amorphous In-Ga-Zn oxide (In:Ga:Zn = 2:3:1), O atom (bonded to 2 In and 2 Zn; 3.78 Å from the defect) at an O vacancy (charge 0; the missing O was bonded to 2 In, 1 Ga and 1 Zn; nearest metals Ga at 1.6 Å, In at 1.7 Å, Zn at 2.1 Å, In at 2.5 Å and In at 3.5 Å) by DFT-r2SCAN (remark: such values missed their lab check; a learned potential made the glass) -> ¹⁷O NMR quadrupolar coupling parameter C_Q -1.75 MHz, EFG asymmetry parameter η 0.39